formula; symmetry; system; functional; result
Pb₂AlNbO₆; #123; +2% biaxial strain in the (100) plane; PBE; calculated E_g^dir 1.096 eV
Hf₂ZrTiO₈; #121; -; SevenNet-0 (machine-learned potential); E_form -3.38 eV/atom